formula	system	theory	remark	result
bixbyite Sc2O3	v(O) center, spin magnetic moments of 0 and 1 μB in charge states +2 and +1, respectively	DFT (r2SCAN)	such values missed their lab check	Franck–Condon relaxation energy in charge state +2 after a vertical transition from charge state +1 1.06 eV; dimensionless Huang–Rhys coupling constant S for the defect relaxing in charge state +2 from its charge +1 geometry 22; effective vibrational energy ħΩ of the charge +2 state along the +2/+1 configuration coordinate 40 meV; Franck–Condon relaxation energy in charge state +1 after a vertical transition from charge state +2 1.05 eV; dimensionless Huang–Rhys coupling constant S for the defect relaxing in charge state +1 from its charge +2 geometry 22; effective vibrational energy ħΩ of the charge +1 state along the +2/+1 configuration coordinate 42 meV
one H2O molecule on free-standing graphene with a 16-atom hole (four rings, fused as in pyrene) whose 10 rim atoms each carry one F	at the equilibrium physisorption geometry	RPBE-D3(0) on r2SCAN+rVV10 geometries	the spin state depends on the k-mesh	total magnetic moment 0.01 Bohr magnetons
In-Ga-Zn oxide (amorphous, 2:1:1 metal atomic ratio)	O atom (bonded to 3 In; 3.26 Å from the defect) at interstitial H (charge +1; as a hydroxyl; nearest metals Ga at 2.3 Å, In at 2.6 Å, In at 2.8 Å, Ga at 3.1 Å and In at 3.2 Å)	HSE06 on r2SCAN geometries	such values missed their lab check; a learned potential made the glass; includes a lasting rearrangement of the glass	NQCC C_Q for ¹⁷O 4.90 MHz
isolated Co atom dissolved in bond-switching-generated amorphous SiO2 of standard density	charge: +1, configurational average over supercells	DD-PBE0 on r2SCAN geometries	not checked against measurements; the glass is a bond-switching model	activation barrier for moving 10 Å from the ground-state site 0.86 eV